Simulation summary

Task: estimate the r2SCAN result for a (110) slab of Cu2Ga2Se3S (C2).
Answer: surface energy 0.46 J/m2

Q: What does r2SCAN give for the (001) surface of Ba4In6O13 (Iba2) (remark: perhaps lowered by a distortion)?
A: The surface energy is 1.06 J/m2.

Q: What does r2SCAN give for a (10-11) slab of MgRh6P4 (P-6m2)?
A: The surface energy is 1.40 J/m2.

Task: estimate the r2SCAN result for the (101) surface of Cd5TeS4 (I-4m2) (remark: may be polar).
Answer: surface energy 0.46 J/m2

Task: estimate the r2SCAN result for a (130) slab of Sr2CdP2 (Cmc2_1).
Answer: surface energy 0.71 J/m2

Q: What does r2SCAN give for a (311) slab of KAu3Cd2 (Cmcm)?
A: The surface energy is 0.57 J/m2.

Task: estimate the r²SCAN+rVV10 result for a (023) slab of niobium(IV) iodide (Cmc2_1).
Answer: surface energy 0.17 J/m2

Task: estimate the r2SCAN result for the (20-21) surface of Nb2CP (P63/mmc).
Answer: surface energy 2.06 J/m2

Q: What does r2SCAN give for a (110) slab of Sc2ZrO5 (Cmcm)?
A: The surface energy is 1.01 J/m2.

Task: estimate the r2SCAN result for a (112) slab of CuInSiS4 (I-4).
Answer: surface energy 0.55 J/m2

Q: What does r2SCAN give for a (211) slab of SmNi4As2 (P4_2/mnm) (spin-restricted)?
A: The surface energy is 1.34 J/m2.

Q: What does r2SCAN give for a (01-18) slab of Tm3MgRh4 (R-3m)?
A: The surface energy is 1.63 J/m2.

Q: What does r²SCAN+rVV10 give for a (110) slab of SrSn3Se4 (Pm-3m)?
A: The surface energy is 0.46 J/m2.

Task: estimate the r2SCAN result for a (101) slab of SrMg2UN4 (Fmm2).
Answer: surface energy 0.51 J/m2

Q: What does r2SCAN give for a (02-21) slab of Y9Al5S21 (R3)?
A: The surface energy is 0.77 J/m2.

Task: estimate the r²SCAN+rVV10 result for the (101) surface of chalcopyrite ZnGeP2 (I-42d).
Answer: surface energy 1.09 J/m2